Simulation summary

Zr3Ge3N8 (R3, no. 146) was studied in PET-OMat-S (machine-learned potential), where its shear modulus (Hill average) equals 52.08 GPa, its Young's modulus (Hill average) equals 135.9 GPa, its elastic constant C11 equals 154.7 GPa, its elastic constant C12 equals 70.90 GPa, its elastic constant C13 equals 86.26 GPa and its elastic constant C33 equals 301.0 GPa.

Within PBEsol, Ga2AlSbAs2 (P3m1) is found to have a shear modulus (Hill average) of 35.29 GPa, a Young's modulus (Hill average) of 89.12 GPa, an elastic constant C11 of 114.6 GPa, an elastic constant C12 of 41.49 GPa, an elastic constant C13 of 31.26 GPa and an elastic constant C33 of 126.6 GPa.

Within PET-OMAD-S (machine-learned potential), Tl2HgTe4 (I-4, no. 82) is found to have a shear modulus (Hill average) of 12.61 GPa, a Young's modulus (Hill average) of 32.32 GPa, an elastic constant C11 of 34.59 GPa, an elastic constant C12 of 19.84 GPa, an elastic constant C13 of 19.63 GPa and an elastic constant C33 of 34.60 GPa.

NiCo2Fe (P-6m2, no. 187) was studied in SevenNet-l3i5 (machine-learned potential), where its shear modulus (Hill average) equals 106.2 GPa, its Young's modulus (Hill average) equals 294.3 GPa, its elastic constant C11 equals 540.5 GPa, its elastic constant C12 equals 365.1 GPa, its elastic constant C13 equals 325.1 GPa and its elastic constant C33 equals 808.6 GPa.

ZrTa (Cmmm) was studied in PET-OMat-S (machine-learned potential), where its shear modulus (Hill average) equals 14.21 GPa, its Young's modulus (Hill average) equals 41.01 GPa, its energy relative to the P-3m1 structure equals -76.50 meV/atom, its Poisson's ratio (Hill average) equals 0.444, its longitudinal speed of sound in a polycrystal equals 3.538 km/s and its transverse speed of sound in a polycrystal equals 1.128 km/s.

Co6NbTi (P4/mmm, no. 123) was studied in PET-OMat-S (machine-learned potential), where its shear modulus (Hill average) equals 102.7 GPa, its Young's modulus (Hill average) equals 263.0 GPa, its elastic constant C11 equals 277.3 GPa, its elastic constant C12 equals 160.4 GPa, its elastic constant C13 equals 160.5 GPa and its elastic constant C33 equals 275.3 GPa.

Within MACE-MPA-0 (machine-learned potential), MoZrN2 (P-3m1, no. 164) is found to have a shear modulus (Hill average) of 110.0 GPa, a Young's modulus (Hill average) of 291.2 GPa, an elastic constant C11 of 376.3 GPa, an elastic constant C12 of 178.9 GPa, an elastic constant C13 of 224.7 GPa and an elastic constant C33 of 501.2 GPa.

NbTaC2 (P3m1, no. 156) was studied in PET-MAD-S 1.6 (machine-learned potential), where its shear modulus (Hill average) equals 130.9 GPa, its Young's modulus (Hill average) equals 331.8 GPa, its elastic constant C11 equals 405.3 GPa, its elastic constant C12 equals 128.2 GPa, its elastic constant C13 equals 181.3 GPa and its elastic constant C33 equals 350.6 GPa.

Within PBEsol, BSbO4 (I-4) is found to have a shear modulus (Hill average) of 20.63 GPa, a Young's modulus (Hill average) of 51.70 GPa, an elastic constant C11 of 78.45 GPa, an elastic constant C12 of -2.05 GPa and an elastic constant C13 of 28.24 GPa.

Within MACE-MPA-0 (machine-learned potential), Ga2MgN2 (R-3m, no. 166) is found to have a shear modulus (Hill average) of 45.17 GPa, a Young's modulus (Hill average) of 115.0 GPa, an elastic constant C11 of 178.2 GPa, an elastic constant C12 of 59.34 GPa, an elastic constant C13 of 10.31 GPa and an elastic constant C33 of 245.8 GPa.

Within rigid-ion Morse (force field), Zn2SnGeO6 (R3) is found to have a shear modulus (Hill average) of 108.9 GPa, a Young's modulus (Hill average) of 278.5 GPa, an elastic constant C11 of 362.2 GPa, an elastic constant C12 of 133.1 GPa, an elastic constant C13 of 133.7 GPa and an elastic constant C33 of 363.9 GPa.

AlGa2InO6 (R3, no. 146) was studied in MACE-MPA-0+D3(BJ) (machine-learned potential), where its shear modulus (Hill average) equals 90.07 GPa, its Young's modulus (Hill average) equals 234.1 GPa, its elastic constant C11 equals 351.9 GPa, its elastic constant C12 equals 156.7 GPa, its elastic constant C13 equals 113.4 GPa and its elastic constant C33 equals 295.2 GPa.

Within PBE, RuPd3 (Pm-3m, no. 221) is found to have a shear modulus (Hill average) of 84.63 GPa, a Young's modulus (Hill average) of 222.6 GPa, an elastic constant C11 of 271.7 GPa, an elastic constant C12 of 165.7 GPa, an elastic constant C44 of 115.8 GPa and a Poisson's ratio (Hill average) of 0.315.

Within PET-MAD-S 1.6 (machine-learned potential), ZrGeSi4N8 (R3m, no. 160) is found to have a shear modulus (Hill average) of 180.7 GPa, a Young's modulus (Hill average) of 438.3 GPa, an elastic constant C11 of 520.2 GPa, an elastic constant C12 of 141.2 GPa, an elastic constant C13 of 112.4 GPa and an elastic constant C33 of 518.3 GPa.

MoWTe4 (P-3m1, no. 164) was studied in rVV10, where its shear modulus (Hill average) equals 27.73 GPa, its Young's modulus (Hill average) equals 67.74 GPa, its elastic constant C11 equals 117.3 GPa, its elastic constant C12 equals 28.83 GPa and its elastic constant C13 equals 14.31 GPa.

Within SevenNet-l3i5 (machine-learned potential), MoTi2TaCN3 (P3m1, no. 156) is found to have a shear modulus (Hill average) of 91.37 GPa, a Young's modulus (Hill average) of 244.0 GPa, an elastic constant C11 of 381.4 GPa, an elastic constant C12 of 182.9 GPa, an elastic constant C13 of 132.3 GPa and an elastic constant C33 of 581.4 GPa.

Within PET-OMat-S (machine-learned potential), CSi5 (P3m1) is found to have a shear modulus (Hill average) of 60.69 GPa, a Young's modulus (Hill average) of 151.2 GPa, an elastic constant C11 of 165.2 GPa, an elastic constant C12 of 50.02 GPa, an elastic constant C13 of 57.34 GPa and an elastic constant C33 of 247.4 GPa.

Within PET-OMAD-S (machine-learned potential), PbSi2N4 (P21/m) is found to have a shear modulus (Hill average) of 47.83 GPa, a Young's modulus (Hill average) of 131.2 GPa, a Poisson's ratio (Hill average) of 0.371, a longitudinal speed of sound in a polycrystal of 6.319 km/s, a transverse speed of sound in a polycrystal of 2.861 km/s and an elastic Debye temperature of 408.8 K.

Within PET-OMat-S (machine-learned potential), CoPtGeSi (P4mm) is found to have a shear modulus (Hill average) of 54.51 GPa, a Young's modulus (Hill average) of 148.0 GPa and a Poisson's ratio (Hill average) of 0.358.

Within PET-OMat-S (machine-learned potential), Ti6GaPb (P-6m2) is found to have a shear modulus (Hill average) of 35.00 GPa, a Young's modulus (Hill average) of 95.09 GPa, an elastic constant C11 of 153.7 GPa, an elastic constant C12 of 108.8 GPa, an elastic constant C13 of 72.84 GPa and an elastic constant C33 of 192.8 GPa.

Within PBE+D3(BJ), AlB2N2P (Cm, no. 8) is found to have a shear modulus (Hill average) of 50.21 GPa, a Young's modulus (Hill average) of 124.7 GPa, a Poisson's ratio (Hill average) of 0.242, a longitudinal speed of sound in a polycrystal of 7.895 km/s and a transverse speed of sound in a polycrystal of 4.605 km/s.

Within PBEsol, K2CdZnP2 (P-6m2) (on the lattice of K2CdZnAs2) (remark: doubtful: the k-mesh, or the interpolation on it, may be too coarse) is found to have a shear modulus (Hill average) of 16.13 GPa, a Young's modulus (Hill average) of 39.33 GPa, an elastic constant C11 of 64.21 GPa, an elastic constant C12 of 30.49 GPa, a Poisson's ratio (Hill average) of 0.219 and a longitudinal speed of sound in a polycrystal of 3.763 km/s.

Y2Sc3N5 (I4/mmm, no. 139) was studied in PET-OMAD-S (machine-learned potential), where its shear modulus (Hill average) equals 143.2 GPa, its Young's modulus (Hill average) equals 339.3 GPa, its elastic constant C11 equals 377.4 GPa, its elastic constant C12 equals 83.56 GPa, its elastic constant C13 equals 77.70 GPa and its elastic constant C33 equals 381.4 GPa.

Al2TaTi (Amm2, no. 38) was studied in PET-MAD-S 1.6 (machine-learned potential), where its shear modulus (Hill average) equals 44.54 GPa and its Young's modulus (Hill average) equals 119.5 GPa.

Ga4TeSeS2 (P3m1, no. 156) was studied in SevenNet-l3i5+D3(BJ) (machine-learned potential), where its shear modulus (Hill average) equals 10.82 GPa, its Young's modulus (Hill average) equals 28.71 GPa, its elastic constant C11 equals 60.12 GPa, its elastic constant C12 equals 24.48 GPa, its elastic constant C13 equals 12.55 GPa and its elastic constant C33 equals 38.70 GPa.

Sn2ZnSrO6 (P4/mmm, no. 123) was studied in rigid-ion Morse (force field), where its shear modulus (Hill average) equals 86.66 GPa, its Young's modulus (Hill average) equals 218.5 GPa, its elastic constant C11 equals 291.9 GPa, its elastic constant C12 equals 84.80 GPa, its elastic constant C13 equals 80.35 GPa and its elastic constant C33 equals 295.0 GPa.

Within PBE, GaScO3 (R32, no. 155) is found to have a shear modulus (Hill average) of 77.34 GPa, a Young's modulus (Hill average) of 203.4 GPa, an elastic constant C11 of 313.7 GPa, an elastic constant C12 of 146.8 GPa and an elastic constant C13 of 116.0 GPa.

Within CHGNet 0.3.0 (machine-learned potential), rocksalt yttrium monoarsenide (Fm-3m, no. 225) is found to have a shear modulus (Hill average) of 14.44 GPa, a Young's modulus (Hill average) of 40.38 GPa, an elastic constant C11 of 107.4 GPa, an elastic constant C12 of 45.62 GPa, an elastic constant C44 of 8.19 GPa and a Poisson's ratio (Hill average) of 0.398.

GaInAsBi (Pmm2, no. 25) was studied in PET-OMat-S (machine-learned potential), where its shear modulus (Hill average) equals 18.64 GPa and its Young's modulus (Hill average) equals 48.33 GPa.

Within MACE-MPA-0 (machine-learned potential), CoMnPr (Ima2, no. 46) (remark: doubtful: it relaxed to a cell whose proportions differ from the given one's by over 8%) is found to have a shear modulus (Hill average) of 20.75 GPa, a Young's modulus (Hill average) of 57.02 GPa, a Poisson's ratio (Hill average) of 0.374, a longitudinal speed of sound in a polycrystal of 3.603 km/s, a transverse speed of sound in a polycrystal of 1.615 km/s and an elastic Debye temperature of 208.0 K.

ZnK3Cl5 (I4/mcm, no. 140) was studied in PET-OMat-S (machine-learned potential), where its shear modulus (Hill average) equals 7.01 GPa, its Young's modulus (Hill average) equals 18.03 GPa, its elastic constant C11 equals 19.86 GPa, its elastic constant C12 equals 9.08 GPa, its elastic constant C13 equals 11.65 GPa and its elastic constant C33 equals 22.60 GPa.

Within PET-OMAD-S (machine-learned potential), VHfN2 (P-6m2, no. 187) is found to have a shear modulus (Hill average) of 140.7 GPa, a Young's modulus (Hill average) of 360.7 GPa, an elastic constant C11 of 488.7 GPa, an elastic constant C12 of 172.2 GPa, an elastic constant C13 of 159.2 GPa and an elastic constant C33 of 523.0 GPa.